Si2CN4 in Aea2, #41, Ta_{i} by DFT-r2SCAN => distance from the Ta atom to its nearest neighbour, N (charge -3) 2.00 Å